Computed values

| Compound | Space group | Functional | Mean atomic volume [Å³ per atom] |
|---|---|---|---|
| K₂Be₃SiAs₄ | C222 | r2SCAN | 20.4 |
| Hf₂Cr₃Mn | C2/m | r2SCAN | 16.0 |